Formula; System; Theory; Remark; Average O 1s XPS binding-energy shift (initial-state approximation, referenced to the same atoms without the defect) [eV]
a-InGaZnO₄ (low density, 5.53 g/cc); "12 O atoms (those within 4 Å of the defect) at an O vacancy (charge 0; the missing O was bonded to 1 Ga and 2 Zn; nearest metals Ga at 1.4 Å, Zn at 1.8 Å, Ga at 2.9 Å, Zn at 3.1 Å and Ga at 3.8 Å)"; r2SCAN; "not checked against measurements; a learned potential made the glass"; -0.12